Calculated properties

| Formula | Symmetry | Functional | Transverse speed of sound in a polycrystal [km/s] | Elastic Debye temperature [K] |
|---|---|---|---|---|
| Ta3NbIr8 | P1 | PET-OMat-S (machine-learned potential) | 2.708 | 359.6 |
| orthorhombic SnCu₂Hf₂SiAsP | I2₁2₁2₁, No. 24 | SevenNet-0 (machine-learned potential) | 1.999 | 262.3 |